Calculated properties

GGA-PBEsol predicts that MgZrRuAu (space group P4mm) (remark: without LO-TO splitting) has a highest Γ-point phonon frequency of 304 1/cm. HSE predicts that EuAgSeF (space group P4/nmm) (+1% uniaxial strain along [110]) (remark: without LO-TO splitting) has a highest Γ-point phonon frequency of 275 1/cm.